DFT results

Crystal & Space group & System & Theory & Remark & Result \\
\hline
TiMo$_{4}$STe$_{9}$ & Cm, #8 & - & rVV10 & - & DOS within ~0.4 eV of E$_{F}$ 0.417 states/eV per atom \\
Ce$_{2}$NOCl & P2$_{1}$/m, #11 & - & DFT (PBEsol) & - & DOS within ~0.4 eV of E$_{F}$ 2.411 states/eV per atom; spin polarisation in the vicinity of the Fermi level 72.52 %; largest local magnetic moment (spin contribution) 0.806 μ_B; relative energy vs. the P3m1 ordering with 100% heteroatomic pairs 1.719 meV atom⁻¹ \\
Al$_{2}$NiIr$_{2}$MnZr$_{2}$ & Fmm2, #42 & - & GAM & - & DOS within ~0.4 eV of E$_{F}$ 0.657 states/eV per atom \\
ordered Sr$_{0.5}$Ca$_{0.5}$Se$_{2}$ & P4/mmm, #123 & - & HSE06 hybrid DFT & - & DOS within ~0.4 eV of E$_{F}$ 0.285 states/eV per atom \\
NiRu$_{2}$Hf$_{3}$ & P4/mmm, #123 & - & HSE06 hybrid DFT & - & DOS within ~0.4 eV of E$_{F}$ 0.500 states/eV per atom \\
CoIn2 & Fddd & at 2.5 GPa & r2SCAN meta-GGA & - & DOS within ~0.4 eV of E$_{F}$ 0.849 states/eV per atom \\
NbPdSi & Pnma & -2.4% biaxial strain in the (010) plane & optB88-vdW & doubtful: the average over energy may be far from the value at the Fermi level itself, and can even change the other way & DOS within ~0.4 eV of E$_{F}$ 0.575 states/eV per atom \\
RhVTi & P2/c, #13 & at 20 GPa & TM & - & DOS within ~0.4 eV of E$_{F}$ 0.932 states/eV per atom \\
Co$_{2}$Nb & P6$_{3}$/mmc, #194 & -1.6% biaxial strain in the (0001) plane & HSE06 hybrid DFT & - & DOS within ~0.4 eV of E$_{F}$ 0.469 states/eV per atom; spin polarisation in the vicinity of the Fermi level -7.81 %; largest local magnetic moment (spin contribution) 2.030 μ_B \\
RuZr$_{2}$Si$_{3}$ & P6$_{3}$/mmc, #194 & - & revTPSS & - & DOS within ~0.4 eV of E$_{F}$ 0.570 states/eV per atom \\
VW3S3Se5 & P3m1 & - & r2SCAN+D3(BJ) & - & DOS within ~0.4 eV of E$_{F}$ 0.182 states/eV per atom; spin polarisation in the vicinity of the Fermi level -18.64 %; largest local magnetic moment (spin contribution) 1.070 μ_B \\
Hf4TeS & P-6m2 & P-6m2 order with 0% unlike pairs & DFT (PBEsol) & - & DOS within ~0.4 eV of E$_{F}$ 0.427 states/eV per atom \\
InZr$_{6}$Hf & Amm2, #38 & - & HSE12s & - & DOS within ~0.4 eV of E$_{F}$ 0.998 states/eV per atom \\
Pt$_{9}$Zr$_{2}$Mg & P4/mmm, #123 & +2% biaxial strain in the (110) plane & r2SCAN meta-GGA & - & DOS within ~0.4 eV of E$_{F}$ 0.538 states/eV per atom; E$_{strain}$ 15.43 meV atom⁻¹; mean in-plane stress σ$_{∥}$ (positive = tensile) 7.517 GPa \\
UOsGa5 & P4/mmm & +3% biaxial strain in the (100) plane & r2SCAN meta-GGA & - & DOS within ~0.4 eV of E$_{F}$ 0.482 states/eV per atom; largest local magnetic moment (spin contribution) 2.361 μ_B; E$_{strain}$ 12.82 meV atom⁻¹; mean in-plane stress σ$_{∥}$ (positive = tensile) 5.969 GPa \\
NbZr3Se6Te2 & P3m1 & - & DFT-LDA & - & DOS within ~0.4 eV of E$_{F}$ 0.599 states/eV per atom \\